Calculated properties

ordered Hf0.5Zr0.5O2 (space group No. 7), La_Hf-W_Hf, ordered alloy, lowest-energy configuration for each charge state by r2SCAN meta-GGA (remark: not checked against measurements) => lowest principal value of the elastic dipole (positive if it expands the crystal) (charge +1, Fermi level at the valence band top) 8.7 eV, middle principal value of the elastic dipole (positive if it expands the crystal) (charge +1, Fermi level at the valence band top) 15.8 eV, highest principal value of the elastic dipole (positive if it expands the crystal) (charge +1, Fermi level at the valence band top) 16.1 eV
2H-aluminium nitride, Ca_Al-Si_Al, lowest-energy configuration for each charge state by r2SCAN meta-GGA (remark: not checked against measurements) => lowest principal value of the elastic dipole (positive if it expands the crystal) (charge +1, Fermi level at the valence band top) 7.5 eV, middle principal value of the elastic dipole (positive if it expands the crystal) (charge +1, Fermi level at the valence band top) 11.0 eV, highest principal value of the elastic dipole (positive if it expands the crystal) (charge +1, Fermi level at the valence band top) 14.4 eV
baddeleyite (zirconium oxide), C_O-La_Zr, lowest-energy configuration for each charge state by r2SCAN meta-GGA (remark: not checked against measurements) => lowest principal value of the elastic dipole (positive if it expands the crystal) (charge +3, Fermi level at the valence band top) 2.5 eV, middle principal value of the elastic dipole (positive if it expands the crystal) (charge +3, Fermi level at the valence band top) 23.8 eV, highest principal value of the elastic dipole (positive if it expands the crystal) (charge +3, Fermi level at the valence band top) 27.0 eV
HfO2 (hafnium dioxide) (space group No. 29), La_Hf-Mg_Hf, lowest-energy configuration for each charge state by HSE06 hybrid DFT (remark: the supercell may bias an open shell's anisotropy; not checked against measurements) => lowest principal value of the elastic dipole (positive if it expands the crystal) (charge 0) 5.0 eV, middle principal value of the elastic dipole (positive if it expands the crystal) (charge 0) 21.8 eV, highest principal value of the elastic dipole (positive if it expands the crystal) (charge 0) 29.4 eV
wurtzite gallium(III) nitride (space group No. 186), Cd_Ga-Mg_Ga, lowest-energy configuration for each charge state by r2SCAN meta-GGA (remark: not checked against measurements) => lowest principal value of the elastic dipole (positive if it expands the crystal) (charge 0) 10.3 eV, middle principal value of the elastic dipole (positive if it expands the crystal) (charge 0) 12.7 eV, highest principal value of the elastic dipole (positive if it expands the crystal) (charge 0) 17.5 eV
CaF2 (calcium difluoride) (space group No. 225), Ni_i defect, in the lowest-energy configuration along its migration path by r2SCAN meta-GGA (remark: not checked against measurements) => lowest principal value of the elastic dipole (positive if it expands the crystal) (charge 0) 7.2 eV, middle principal value of the elastic dipole (positive if it expands the crystal) (charge 0) 13.3 eV, highest principal value of the elastic dipole (positive if it expands the crystal) (charge 0) 17.7 eV
wurtzite zinc(II) oxide, Cd_Zn-V_Zn, in the lowest-energy configuration along its migration path by r2SCAN meta-GGA (remark: a rival form or path lies close; not checked against measurements) => lowest principal value of the elastic dipole (positive if it expands the crystal) (charge -2, Fermi level at the valence band top) 3.8 eV, middle principal value of the elastic dipole (positive if it expands the crystal) (charge -2, Fermi level at the valence band top) 6.5 eV, highest principal value of the elastic dipole (positive if it expands the crystal) (charge -2, Fermi level at the valence band top) 7.4 eV
4H-carborundum (space group No. 186), Al_Si-B_Si, lowest-energy configuration for each charge state by r2SCAN meta-GGA (remark: the pair may not be bound; not checked against measurements) => lowest principal value of the elastic dipole (positive if it expands the crystal) (charge -2, Fermi level at the valence band top) -6.4 eV, middle principal value of the elastic dipole (positive if it expands the crystal) (charge -2, Fermi level at the valence band top) -5.6 eV, highest principal value of the elastic dipole (positive if it expands the crystal) (charge -2, Fermi level at the valence band top) 2.3 eV
cubic scandium(III) oxide, Mn_i defect, in the lowest-energy configuration along its migration path by r2SCAN meta-GGA (remark: a rival form or path lies close; the supercell may bias an open shell's anisotropy; not checked against measurements) => lowest principal value of the elastic dipole (positive if it expands the crystal) (charge +3, Fermi level at the valence band top) 7.0 eV, middle principal value of the elastic dipole (positive if it expands the crystal) (charge +3, Fermi level at the valence band top) 10.9 eV, highest principal value of the elastic dipole (positive if it expands the crystal) (charge +3, Fermi level at the valence band top) 15.9 eV
alpha-aluminium oxide, Zn_Al-Zn_Al, lowest-energy configuration for each charge state by HSE06 hybrid DFT (remark: the supercell may bias an open shell's anisotropy; not checked against measurements) => lowest principal value of the elastic dipole (positive if it expands the crystal) (charge -1, Fermi level at the valence band top) 8.6 eV, middle principal value of the elastic dipole (positive if it expands the crystal) (charge -1, Fermi level at the valence band top) 18.5 eV, highest principal value of the elastic dipole (positive if it expands the crystal) (charge -1, Fermi level at the valence band top) 22.2 eV
beta-gallia (space group No. 12), Hf_Ga-Li_Ga, lowest-energy configuration for each charge state by HSEsol (remark: the supercell may bias an open shell's anisotropy; not checked against measurements) => lowest principal value of the elastic dipole (positive if it expands the crystal) (charge 0) 9.8 eV, middle principal value of the elastic dipole (positive if it expands the crystal) (charge 0) 12.3 eV, highest principal value of the elastic dipole (positive if it expands the crystal) (charge 0) 14.3 eV
β-trisilicon tetranitride (space group No. 176), C_Si-Ti_Si, lowest-energy configuration for each charge state by HSE06 hybrid DFT (remark: the supercell may bias an open shell's anisotropy; not checked against measurements) => lowest principal value of the elastic dipole (positive if it expands the crystal) (charge +1, Fermi level at the valence band top) -5.0 eV, middle principal value of the elastic dipole (positive if it expands the crystal) (charge +1, Fermi level at the valence band top) -2.9 eV, highest principal value of the elastic dipole (positive if it expands the crystal) (charge +1, Fermi level at the valence band top) 16.4 eV